PET-OMat-S (machine-learned potential) predicts that AlCuTi2 [Pmmm] has a frequency of the lowest Γ-point optical mode (negative values denote imaginary frequencies) of 90.15 1/cm.